[HSE06 on r2SCAN geometries] amorphous InGaZnO4 generated with a cooling rate of 3 K/ps, O atom (bonded to 1 In, 1 Ga and 1 Zn; 3.56 Å from the defect) at an O vacancy holding one H (charge -1; as H on metal; the missing O was bonded to 2 In, 1 Ga and 1 Zn; nearest metals In at 1.3 Å, In at 2.1 Å, Ga at 2.3 Å, Zn at 2.7 Å and Ga at 3.4 Å) (remark: such values missed their lab check; a learned potential made the glass; metals trap two of the electrons, and in HSE06 such forms are almost never as stable as charge +1): oxygen-17 quadrupolar coupling C_Q = 5.32 MHz